{"compound": "reduced-density amorphous InGaZnO4 (ρ = 5.24 g cm⁻³)", "system": "O atom (bonded to 3 Ga and 1 Zn at 1.84 to 2.27 Å), defect-free, melt-quenched sample 6", "method": "HSE06 on r²SCAN geometries", "remark": "such values missed their lab check; a learned potential made the glass", "quadrupole coupling C_Q of ¹⁷O [MHz]": -2.60}